DFT results

Crystal & Space group & Case & Functional & Remark & Surface energy [J/m²] \\
\hline
Cu2GeSeTe2 & Imm2 & (100) surface, 8.5 Å film & HSE & doubtful: it includes the strain energy of another functional's geometry & 0.32 \\
Pd$_{3}$Ni$_{3}$Ge$_{2}$Si & P$\bar{6}$2m, hexagonal & (10$\bar{1}$0) surface, film thickness 5.4 Å & GGA-PBEsol & - & 1.72 \\